DFT results

We ran ωB97M(2)//PBE0-D3(BJ) on the gas-phase reaction Ge(OAc)2 → Ge(OAc) + OAc (remark: not checked against measurements) and found that its bond-breaking enthalpy at 298 K is 412.1 kJ/mol.

When the gas-phase reaction GaMeCl2 → GaCl2 + Me is calculated with ωB97M-V//PBE0-D3(BJ) (remark: not checked against measurements), the bond-breaking enthalpy at 298 K is 315.6 kJ/mol, the reaction Gibbs free energy at 298 K and 1 bar is 272 kJ/mol, the reaction Gibbs free energy at 500 K and 1 bar is 241 kJ/mol and the reaction Gibbs free energy at 700 K and 1 bar is 210 kJ/mol.

When the gas-phase reaction Sn(NH2)2 → Sn(NH2) + NH2 is calculated with ωB97M-V//PBE0-D3(BJ) (remark: not checked against measurements), the bond-breaking enthalpy at 298 K is 317.3 kJ/mol, the reaction Gibbs free energy at 298 K and 1 bar is 274 kJ/mol, the reaction Gibbs free energy at 500 K and 1 bar is 245 kJ/mol and the reaction Gibbs free energy at 700 K and 1 bar is 217 kJ/mol.

We ran ωB97M(2)//PBE0-D3(BJ) on the gas-phase reaction ZrCl3(OMe) → ZrCl2(OMe) + Cl (remark: not checked against measurements) and found that its bond-breaking enthalpy at 298 K is 483.2 kJ/mol.